Calculated properties

CdZnCu2Pt4Sc8 (P2/m)
functional: hybrid DFT (HSE06)
density of states within about 0.4 eV of the Fermi level: 0.466 states/eV per atom

SnSi3 (P3m1)
functional: DFT (PBEsol)
density of states within about 0.4 eV of the Fermi level: 0.126 states/eV per atom

Al5Fe (P-62m), ferromagnetic (10-10) sheets with alternating magnetization
functional: DFT (LDA)
density of states within about 0.4 eV of the Fermi level: 0.496 states/eV per atom
largest spin moment on one atom: 0.000 μB

AlAg2MgBa (F222), F222 ordering
functional: DFT (r2SCAN)
density of states within about 0.4 eV of the Fermi level: 0.542 states/eV per atom
energy relative to the I-4m2 order: -0.327 meV/atom